Within r²SCAN, neutral Ga on the La site in tetragonal MgLaPd2Ga (I-4m2) (supercell size: 25 atoms) is found to have an electronic density of states near the Fermi level (within about 0.4 eV) of 0.475 states/eV per atom.
Within r²SCAN, hexagonal Ti3Mo3Ge2Si (P-62m) is found to have a calculated E_g of 0.00 eV.
Se substituting for Mo in ZnMoO4 (P2/c) (1 in 4) was studied in HSE06, where its cell parameter a equals 4.672 angstrom, its unit cell dimension b equals 5.699 angstrom, its length of lattice vector c equals 4.832 angstrom, its mean dopant-site bond length (CN = 4) equals 1.752 angstrom and its per-atom volume change ΔV/V_0 equals -2.501 %.
Within GGA-PBEsol, a (100) slab of orthorhombic Au5Ag2Al (Pbam) (d_slab = 5.6 Å) is found to have a surface formation energy of 1.13 J/m².
tetragonal Cs2TlVSe4 (I-42m) was studied in optPBE-vdW (remark: doubtful: it includes the strain energy of another functional's geometry), where its ΔH_f equals -0.97 eV atom⁻¹.
F on the S site in monoclinic AgHS (C2/m) (1 out of 16) was studied in HSE06, where its calculated width of the largest electronic gap close to E_F equals 1.531 eV and its calculated energy separation between the highest filled and lowest empty states equals 0.000 eV.
triclinic Sc4Ta2B3C (P1) was studied in PET-OMat-S (machine-learned potential), where its shear modulus (VRH average) equals 67.33 GPa, its E_Hill equals 165.9 GPa, its ΔH_mix relative to Sc2TaC2 (C2/c) and Sc2TaB2 (C2/c) equals 0.073 meV/atom, its ν_H equals 0.232, its longitudinal acoustic velocity (polycrystalline average) equals 5.626 km s⁻¹ and its aggregate shear-wave velocity V_S equals 3.322 km s⁻¹.
cubic Nb6PtAl (Pm-3) was studied in HSE06, where its electronic density of states near the Fermi level (within about 0.4 eV) equals 0.995 states/eV per atom.
Sn substituting for Si in Bi2Si2O7 (C2/m) (1 in 6) was studied in SCAN (remark: doubtful: it includes the strain energy of another functional's geometry), where its energy of substitution equals 4.97 eV.
monoclinic InAl7P2As6 (Pm) was studied in HSE06, where its calculated width of the largest electronic gap close to E_F equals 2.069 eV and its calculated energy separation between the highest filled and lowest empty states equals 2.069 eV.
Within r²SCAN, Br substituting for Te (site 5 of 5) in Zn7Se2Te5 (Cm) (1 in 15) is found to have an energy of substitution of 1.10 eV.
A neutral Nb monovacancy in orthorhombic Na3NbS2Se2 (Fmm2) (supercell size: 32 atoms) was studied in HSE06, where its calculated width of the largest electronic gap close to E_F equals 1.312 eV, its calculated energy separation between the highest filled and lowest empty states equals 1.312 eV, its total magnetic moment per cell equals 1 Bohr magnetons and its maximum local spin moment equals 0.446 Bohr magnetons.